At the GFN1-xTB (tight binding) level, r-boron nitride (uniaxial strain ε = +2% along [11-20]) shows a strain energy of 8.580 meV per atom and a tension-positive uniaxial stress of 14.70 GPa.